Calculated properties

DFT-r2SCAN run on Mo2S8TiW in Imm2 finished: density of states within about 0.4 eV of the Fermi level = 0.251 states/eV per atom
r2SCAN+rVV10 run on CrMn4O8 in C2/m, Mn_i^{0}, supercell size: 26 atoms (remark: not the ground state) finished: density of states within about 0.4 eV of the Fermi level = 0.237 states/eV per atom, spin polarisation near the Fermi level = 80.56 %, net spin moment of the cell = 43 μB, largest spin moment on one atom = 4.127 μB
DFT-r2SCAN run on BaIn3Ru in R-3m, Ag_Ru, 1 out of 7 finished: density of states within about 0.4 eV of the Fermi level = 0.465 states/eV per atom
HSE06+D3(BJ) run on Mo2S8TaZr in Pmm2, Bi_Mo (site 1 of 2), 1 out of 4 finished: density of states within about 0.4 eV of the Fermi level = 0.268 states/eV per atom
r2SCAN-L run on Ca3GaO in Pm-3m, Cd_Ga, 1 out of 8 finished: density of states within about 0.4 eV of the Fermi level = 0.540 states/eV per atom
WC run on As4Fe3Mn8Ni in P-43m (remark: doubtful) finished: density of states within about 0.4 eV of the Fermi level = 0.820 states/eV per atom, spin polarisation near the Fermi level = 52.84 %, largest spin moment on one atom = 2.614 μB
HISS run on AuSn3 in C2, Sn_Au^{0}, supercell size: 32 atoms finished: density of states within about 0.4 eV of the Fermi level = 0.378 states/eV per atom
DFT-r2SCAN run on ordered YAs0.5Sb0.5 in R-3m, Hf_Y, 1 out of 14 finished: density of states within about 0.4 eV of the Fermi level = 0.153 states/eV per atom
DFT-PBEsol run on Ga3Sr3Zn8 in C2/m, Va_Ga^{0} (4-fold site), supercell size: 28 atoms finished: density of states within about 0.4 eV of the Fermi level = 0.444 states/eV per atom
DFT-r2SCAN run on CaNNi in P42/mmc, B_N, 1 out of 8 finished: density of states within about 0.4 eV of the Fermi level = 0.401 states/eV per atom
vdW-DF-cx run on Bi3SbSn3 in P-1, Al_Sn (site 2 of 3), 16.7% Al substitution finished: density of states within about 0.4 eV of the Fermi level = 0.541 states/eV per atom
DFT-PBEsol run on Al4Ba2Ga3Zn in C222, Li_Ga (5-fold site), 1 out of 9 finished: density of states within about 0.4 eV of the Fermi level = 0.343 states/eV per atom
r2SCAN-L run on ScSiZr in P31m finished: density of states within about 0.4 eV of the Fermi level = 1.059 states/eV per atom
r2SCAN+SOC run on Si2Ti2W in P4/mbm, Va_W^{0}, supercell size: 30 atoms finished: density of states within about 0.4 eV of the Fermi level = 0.458 states/eV per atom
optPBE-vdW run on AgCl6Cs2Pb in I4/m finished: density of states within about 0.4 eV of the Fermi level = 0.155 states/eV per atom
DFT-PBEsol run on HfMn8Ni7 in Fd-3m, two widely spaced dopants finished: density of states within about 0.4 eV of the Fermi level = 0.835 states/eV per atom, spin polarisation near the Fermi level = -38.29 %, net spin moment of the cell = 61.43 μB, largest spin moment on one atom = 3.371 μB
DFT-PBEsol run on Br5ClRb2W in I4mm finished: density of states within about 0.4 eV of the Fermi level = 0.785 states/eV per atom
DFT-HSE06 run on Al4MgPd3Y2 in P-4m2, Va_Al^{0} (site 1 of 3), supercell size: 30 atoms finished: density of states within about 0.4 eV of the Fermi level = 0.449 states/eV per atom
DFT-PBEsol run on CuPdSc2 in Fm-3m, O_i^{0}, supercell size: 32 atoms finished: density of states within about 0.4 eV of the Fermi level = 0.716 states/eV per atom
BEEF-vdW run on rutile IrO2, Se_Ir, 25% Se substitution finished: density of states within about 0.4 eV of the Fermi level = 0.502 states/eV per atom
DFT-PBEsol run on V2WSi6 in C222, neutral W-on-V antisite, 36-atom cell finished: density of states within about 0.4 eV of the Fermi level = 0.386 states/eV per atom
DFT-HSE06 run on Fe2InNiPt4 in Fmmm finished: density of states within about 0.4 eV of the Fermi level = 0.319 states/eV per atom, spin polarisation near the Fermi level = -32.39 %, largest spin moment on one atom = 3.676 μB
DFT-PBEsol run on Cu3NiTe4 in P-43m, P_Te, 1 out of 16 finished: density of states within about 0.4 eV of the Fermi level = 0.667 states/eV per atom
DFT-PBEsol run on Zr4Zn2In5 in P2/m, Hg substituting for Zn, 25% Hg finished: density of states within about 0.4 eV of the Fermi level = 0.498 states/eV per atom
DFT-PBEsol run on GeSi3Sr2Zn4 in P-4m2 finished: density of states within about 0.4 eV of the Fermi level = 0.215 states/eV per atom
DFT-HSE06 run on As3V5 in C2/c, Ge_As (next to 2 As and 8 V), 1 out of 12 (remark: doubtful: the average over energy may be far from the value at the Fermi level itself, and can even change the other way) finished: density of states within about 0.4 eV of the Fermi level = 0.398 states/eV per atom
DFT (LDA) run on GaGe10Si6Sn7 in P1, intermediate pair configuration (remark: doubtful) finished: density of states within about 0.4 eV of the Fermi level = 0.124 states/eV per atom
DFT-PBEsol run on Fe4O11Sr4 in Cmmm, Cl_O (site 2 of 3), 1 out of 22 (remark: not the ground state) finished: density of states within about 0.4 eV of the Fermi level = 0.414 states/eV per atom, spin polarisation near the Fermi level = -32.15 %, net spin moment of the cell = 27.56 μB, largest spin moment on one atom = 2.825 μB
DFT-PBEsol run on Al4Cu3La2Zn in P-4m2 finished: density of states within about 0.4 eV of the Fermi level = 0.595 states/eV per atom
DFT-HSE06 run on InMnPd6 in P4/mmm finished: density of states within about 0.4 eV of the Fermi level = 0.515 states/eV per atom, spin polarisation near the Fermi level = -29.75 %, largest spin moment on one atom = 4.468 μB
DFT-HSE06 run on Ta4Ga2N in Pbam, neutral Ta vacancy (15-fold site), 28-atom cell finished: density of states within about 0.4 eV of the Fermi level = 0.300 states/eV per atom
DFT-HSE06 run on Ba8RhAu4 in R-3m, neutral Au vacancy (site 1 of 2), 26-atom cell finished: density of states within about 0.4 eV of the Fermi level = 0.656 states/eV per atom